Simulation summary

Compound  Symmetry  Case  observed  Functional  Remark  Result
rock-salt CaS  -  -  -  r2SCAN  -  CBM effective mass 0.42 m_e
PdHF6  C2/m  +0.75% biaxial strain in the (001) plane  -  optB88-vdW  doubtful: the average over energy may be far from the value at the Fermi level itself, and can even change the other way  density of states N(E) averaged over approximately EF ± 0.2 eV 0.765 states/eV per atom
rhombohedral lithium scandium hafnium oxide (LiScHf₂O₆)  R3  -  -  SevenNet-0+D3(BJ) (machine-learned potential)  -  elastic modulus C44 80.26 GPa; νH 0.273; longitudinal wave velocity of the polycrystalline aggregate 5.717 km/s; transverse sound velocity vt of the polycrystalline aggregate 3.197 km/s; θD from elastic constants 466.4 K
CeNi  Pm-3m  -  CeNi (CrB type, Cmcm): formation enthalpy = -60.6 kJ/mol  PBEsol  -  E_form -0.14 eV/atom
trigonal TiPbAs₂O₈  P3̄  same cell size and shape as BaTiAs₂O₈  -  DD-RSH-CAM  -  lowest photon energy hν with α ≥ 10 μm⁻¹ 5.934 eV; reflectance (589 nm) 10.47 %; index of refraction at 589 nm 1.956; absorption index k at 589 nm 0.000; index of refraction at 193 nm 2.746; absorption index k at 193 nm 0.599
AgNi8CuSn2  P3m1  -  -  r²SCAN+rVV10  -  mean atomic volume 12.4 Å³/atom
hexagonal Mo₂PtSe₂Te₄  P6̄m2  (0001) biaxial strain, ε = -1%  -  MS-PBEl  -  density of states N(E) averaged over approximately EF ± 0.2 eV 0.357 states/eV per atom
tetragonal PoCl₂  P4/mmm  input space group Pmmm, No. 47  -  HSE06  -  density of states N(E) averaged over approximately EF ± 0.2 eV 0.436 states/eV per atom; ⟨vF⟩ 8.444 10⁵ m/s; elastic modulus C11 95.71 GPa; elastic modulus C12 13.35 GPa; elastic modulus C13 29.63 GPa; elastic modulus C33 117.7 GPa